First-principles data

crystal & space group & case & functional & remark & result \\
\hline
decomposition of surface-bound CH3NC to surface-bound CH2NC and hydrogen adatom on Ni(111) & - & - & harmonic transition-state theory on optB88-vdW//rev-vdW-DF2 & the same calculation in rev-vdW-DF2 missed its lab check on barriers & log10 of the forward rate constant in s⁻¹ (200 °C) -0.7; log10 of the forward rate constant in s⁻¹ (300 °C) 1.3; log10 of the forward rate constant in s⁻¹ (400 °C) 2.8; log10 of the backward rate constant in s⁻¹ (300 °C, per site at unit coverages) 5.0 \\
beta-gallium sesquioxide & C2/m & C-Ge pair (C_{O}–Ge_{Ga}), charge +1, on the O site with 3 Ga at 1.84 to 1.94 Å and the Ga site with 4 O at 1.84 to 1.87 Å, atom: Ga with 5 O at 1.95 to 2.20 Å and 1 C at 2.00 Å, 2.0 Å from the defect & DFT-r2SCAN & - & Bader charge of Ga (ground state) 1.84 e; change in the Bader charge of Ga (from the perfect crystal) -0.16 e \\
NH2/NH-terminated amorphous Si3N4 (4.3 NH2/nm², 4.3 NH/nm²) & - & reaction [C2H2N3]* + MoCl5 → Cl* + [C2H2N3]MoCl4 at a full inhibitor layer of 1,2,4-triazole (bound by triazole + NH2* → C2H2N3* + NH3; 3.4 per nm²), 1.16 nm² cell & rev-vdW-DF2//r2SCAN+rVV10 & not checked against measurements; from a constrained structure, not a true saddle; its edge-sharing tetrahedra may be unusually reactive; one patch of a glass that a learned potential made; the slab has a lower form & transition-state energy (relative to the separated reactants) 1.00 eV; activation barrier (from the adsorbed state) 2.38 eV \\
m-hafnium(IV) oxide & - & substitutional Co impurity at the Hf site (Co_{Hf}) & r2SCAN with HSE06 band edges & less sure for a partly filled d or f shell; the host's gap may be too narrow; this method missed its lab check & transition level above valence band (-2/-3) 5.36 eV; transition level below conduction band (-2/-3) 0.32 eV \\
an isolated pair of neutral Nb atoms & - & lowest electronic state found, the interaction energy over the bare nuclei's repulsion & scalar-relativistic r2SCAN & not checked against measurements & screening function (0.7 Å apart) 0.0238; screening function (0.8 Å apart) 0.0166; screening function (0.9 Å apart) 0.0113; screening function (1 Å apart) 0.00754; screening function (1.1 Å apart) 0.00496; screening function (1.2 Å apart) 0.00320 \\
non-crystalline InGaZnO4 formed by cooling at 3 kelvin per picosecond & - & In atom (bonded to 5 O; 2.57 Å from the defect) at an O vacancy holding two H (charge +2; as one H on metal and a hydroxyl; the missing O was bonded to 3 In and 1 Zn; nearest metals In at 2.1 Å, In at 2.1 Å, In at 2.6 Å, Zn at 2.7 Å and Ga at 3.2 Å) & DFT-r2SCAN & such values missed their lab check, which had only other elements; a learned potential made the glass & quadrupole coupling C_Q of ¹¹⁵In 198 MHz; field-gradient asymmetry η 0.28 \\
thermal atomic layer deposition of Al3Ti on Al-terminated Al3Ti(110) using TiF4 followed by Al(CH3CH(CH2)CH3)3 & - & doses: 10 Pa for 2 s then 100 Pa for 10 s, with 5 s purges & a mean-field microkinetic model on optB88-vdW//rev-vdW-DF2 (worse than guessing on published processes) & this model missed its lab check; the cycles deposit an excess of the co-reactant's metal, off the film's composition, with solid AlF3 favoured; the co-reactant alone keeps depositing its own metal & net Al growth per cycle (100 °C) 36 atoms/nm²; net Ti growth per cycle (100 °C) 0.26 atoms/nm² \\
sinoite (disilicon dinitride oxide) & - & B-O pair (B_{Si}–O_{N}), charge 0, atom: Si with 2 O at 1.62 to 1.64 Å and 2 N at 1.72 Å, 1.6 Å from the defect & DFT-r2SCAN & - & Bader charge of Si (ground state) 3.16 e; change in the Bader charge of Si (from the perfect crystal) 0.03 e \\
a-InGaZnO (In:Ga:Zn = 1:3:2) & - & O atom (neighbours Ga at 1.88 Å (which has 4 O), Zn at 1.95 Å (4 O), Zn at 2.13 Å (5 O), Zn at 2.25 Å (5 O); 2.31 Å from the defect) at interstitial H (charge 0; as H on metal; nearest metals Zn at 1.7 Å, Ga at 2.8 Å, Ga at 2.8 Å, Zn at 3.0 Å and Zn at 3.1 Å) & LAK on r2SCAN geometries & a learned potential made the glass; the structure isn't a minimum in HSE06; this form is never the stable one in HSE06 & isotropic ¹⁷O hyperfine coupling -64.0 MHz; principal ¹⁷O hyperfine value (smallest in size) -36.0 MHz; principal ¹⁷O hyperfine value (middle in size) -36.0 MHz; principal ¹⁷O hyperfine value (largest in size) -119 MHz \\
FeSi-type ruthenium monosilicide & - & interstitial Al (Al_{i}), with the pure elements as reservoirs & DFT-HSE06 & an unsure finite-size correction; a lower state may be missing; not checked against measurements & formation energy with Fermi level in mid gap 4.42 eV; most stable charge with Fermi level in mid gap 2 e; formation energy with Fermi level at valence band top (charge +3) 3.35 eV; formation energy with Fermi level at valence band top (charge +2) 3.66 eV; formation energy with Fermi level at valence band top (charge +1) 4.39 eV \\
Ru thermal ALD on Ru(0001) with Ru(TMM)(CO)3 as the precursor and H2O as the co-reactant & - & doses: 10 Pa for 2 s then 100 Pa for 10 s, with 5 s purges, tmm: trimethylenemethane & a mean-field microkinetic model on optB88-vdW//rev-vdW-DF2 (worse than guessing on published processes) & this model missed its lab check; the model has no sink for the precursor's carbon, so any that stays limits growth; unlimited, CVD-like growth from an endless supply of gas, with solid C favoured; the precursor alone deposits more if its residues can form a compound & net Ru growth per cycle (400 °C) 7.3 atoms/nm² \\
RuAl (ruthenium monoaluminide) & Pm-3m & freestanding 1.04 nm thick membrane with (100) surface orientation, made, 7 atomic layers, both faces Al-terminated, with 5.6 Cl atoms/nm² adsorbed in an ordered layer on the top face, 300 K, current along [011] & PBEsol on rescaled r2SCAN geometries & not checked against measurements & ballistic conductance per width (Fermi level shifted by -0.2 eV) 12.8 G₀/nm; ballistic conductance per width (Fermi level shifted by -0.1 eV) 12.1 G₀/nm; ballistic conductance per width (Fermi level shifted by +0.1 eV) 8.73 G₀/nm; ballistic conductance per width (Fermi level shifted by +0.2 eV) 7.93 G₀/nm \\
gas-phase ion-pair formation e⁻ + Ir(MeCp)(cod) → Ir(MeCp)⁻ + cod⁺ + e⁻ & - & cod: 1,5-cyclooctadiene & PBE0-D3(BJ)//ωB97X-D3(BJ) & not checked against measurements & thermochemical threshold energy at 0 K 12.63 eV \\
vapor-phase ligand metathesis of Nb(CH3O)5 with AlH3 giving NbH(CH3O)4 and AlH2(CH3O) & - & - & ωB97M-V//ωB97X-D3(BJ) & not checked against measurements & reaction enthalpy at 298 K -21.9 kJ/mol; Gibbs energy of reaction at 100 °C and 1 bar -32.3 kJ/mol; Gibbs energy of reaction at 200 °C and 1 bar -35.0 kJ/mol; Gibbs energy of reaction at 300 °C and 1 bar -37.5 kJ/mol; Gibbs energy of reaction at 400 °C and 1 bar -40.0 kJ/mol \\
polar dissociation of an isolated Ga(OH)2 molecule to Ga(OH)⁺ and OH⁻ by electron impact & - & - & CCSD(T)//ωB97X-D3(BJ) & not checked against measurements & thermochemical threshold energy at 0 K 10.04 eV \\
hexagonal gallium mononitride & - & Ga-on-N antisite (Ga_{N}), net spin 2 μB at charge 0 and 1 μB at charge -1 & DFT-r2SCAN & such barriers missed their lab check, and real ones can be far lower & classical capture barrier from the configuration-coordinate curves (electron capture at charge 0) 0.02 eV; Marcus capture barrier (electron capture at charge 0) 0.02 eV; Marcus capture barrier (hole capture at charge -1) 1.30 eV \\